1. wurtzite-type Al0.75Sc0.25N containing O at 6.25% of anion sites and charge-balancing cation vacancies at 2.08% of cation sites, (0001)-oriented film at +3% biaxial strain, single Al35Sc12N45O3 special quasirandom structure, lowest unconstrained polarization-switching path found for 48 formula units: HSE06 on r2SCAN+rVV10 geometries (remark: not checked against measurements) switching barrier 51.4 meV per formula unit
2. cation-codoped polar orthorhombic ZrO2 containing Zn (6.25% of cation sites) and Mo (6.25% of cation sites), fully relaxed, one Zr28Zn2Mo2O64 SQS, lowest unconstrained polarization switching pathway found for 32 f.u.: LDA (remark: not checked against measurements; the saddle is unconfirmed; its saddle is one of uniform reversal) switching barrier 14.1 meV per formula unit